RhCo2 [P-3m1], +1% (0001) biaxial strain by DFT-PBEsol => strain normal to the (0001) plane -0.651 %
Cd2TiSnO6 [R3], +1% (0001) biaxial strain by DFT-r2SCAN => strain normal to the (0001) plane -1.055 %
Hf6NiSb2 [P-62m], +1% (0001) biaxial strain by DFT-PBEsol => strain normal to the (0001) plane -0.892 %
ZrSiC2 [P63mc], +3% biaxial strain in the (0001) plane by DFT-PBEsol => strain normal to the (0001) plane -1.654 %